{"formula": "chlorinated HfO2(-111) (monoclinic) with 2.3 terminal Cl and 6.9 bridging Cl per square nanometre", "case": "recoil ejection of Cl from the surface, PKA: outermost Cl, Cl-Hf bonds to the surface: 1, recoil energy 9.236 eV at polar angle 50° from the outward normal, random unblocked azimuth, 1.31 nm² cell, 0 K, single MD trajectory", "xc": "r²SCAN molecular dynamics", "magnetization integrated over the atomic spheres of the Cl at 11.64 fs [μB]": 0.00, "magnetization integrated over the atomic spheres of the Cl at 25.7 fs [μB]": 0.00, "magnetization integrated over the atomic spheres of the Cl at 39.38 fs [μB]": 0.00, "magnetization integrated over the atomic spheres of the Cl at 55.43 fs [μB]": 0.00, "magnetization integrated over the atomic spheres of the Cl at 73.83 fs [μB]": 0.00, "magnetization integrated over the atomic spheres of the Cl at 94.5 fs [μB]": 0.28}